Simulation summary

DFT-PBE predicts that TaGa3 (I4/mmm) (+2.4% biaxial strain in the (001) plane) has a N(E) within ~0.2 eV of E_F of 0.231 states/eV per atom, an avg. Fermi velocity v_F of 3.643 10⁵ m/s, a strain energy of 16.11 meV per atom and a mean in-plane stress (negative in compression) of 5.911 GPa. DFT-PBEsol predicts that zinc-blende SnGe (+3% biaxial strain in the (001) plane) has a N(E) within ~0.2 eV of E_F of 0.071 states/eV per atom, a G_Hill of 29.34 GPa, an E_VRH of 72.43 GPa, a strain energy of 11.69 meV per atom, a mean in-plane stress (negative in compression) of 2.100 GPa and a ν_VRH of 0.234. PW91 predicts that δ-Al3Ni2 has a N(E) within ~0.2 eV of E_F of 0.269 states/eV per atom. DFT-PBEsol gives platinum (at 2.5 GPa) a N(E) within ~0.2 eV of E_F of 1.764 states/eV per atom, an avg. Fermi velocity v_F of 4.358 10⁵ m/s, a G_Hill of 71.15 GPa, an E_VRH of 198.0 GPa, a single-crystal elastic constant C11 of 376.1 GPa and a single-crystal elastic constant C12 of 267.0 GPa. Experiment gives Pt (Fm-3m) at ambient pressure a shear modulus of 61 GPa (polycrystal, 291 K, pure, cast) and a Young's modulus of 168 GPa (isotropic). Experiment gives Pt (cubic, Fm-3m) at ambient pressure a C11 of 347 GPa (single crystal, 298 K) and a C12 of 251 GPa (single crystal, 298 K).